Calculated properties

Q: What does rev-vdW-DF2 give for the band of the bend of OH bonded to Si (mixed with the symmetric Si-O stretch of OH bonded to Si; the 3rd highest in wavenumber of 3 such; one mode per cell) at the reacting site after the step Si-O-H* + HfCl4 → Si-O-HfCl3* + HCl (earlier: SiCl4 binds at O-H and loses Cl as HCl, then H2O replaces the grafted group's Cl with OH, releasing HCl (three times)) on α-cristobalite SiO₂(101) with a single-silanol density of 4.9 nm⁻² (simulation cell of 1.6 nm²) (remark: not checked against measurements; the product may have lower forms)?
A: The per-cell infrared absorption intensity for light polarized normal to the surface is 8.6 km/mol.

Task: estimate the r2SCAN+rVV10 result for the band of the rock of CH3 bonded to N (the 2nd highest in wavenumber of 3 such; 2 modes per cell) at the reacting site after the step SiMe3(NMe2) → SiMe3* + NMe2* on bare β-Si3N4(0001) (1.5 nm² cell) (remark: not checked against measurements; the product may have lower forms).
Answer: per-cell infrared absorption intensity for light polarized normal to the surface 0.2 km/mol

Q: What does r2SCAN+rVV10 give for the band of the bend of OH bonded to Ga and In (mixed with the bend of OH bonded to two Zn; the 3rd highest in wavenumber of 3 such; one mode per cell) at the reacting site before the step O-H* + O-AlMe2* → (O)2AlMe* + CH4 (earlier: AlMe3 monomer binds at O-H and loses Me as CH4) on amorphous InGaZnO₄ surface carrying 6.9 × 10¹⁴ OH/cm² (simulation cell of 1.2 nm²) (remark: not checked against measurements; one small patch, and a learned potential made the glass; noisy force constants)?
A: The per-cell infrared absorption intensity for light polarized normal to the surface is 1.0 km/mol.

Q: What does GGA-PBEsol give for the band of the bend of GeH bonded to three Si (2 modes per cell) at the reacting site after the step NH3(g) → NH2* + H* (at neighbouring atoms of two dimers in one row (bare Ge and bare Ge)) on pristine Si(001)(2×1) (simulation cell of 2.4 nm²) (remark: not checked against measurements; the product may have lower forms)?
A: The per-cell infrared absorption intensity for light polarized normal to the surface is 0.2 km/mol.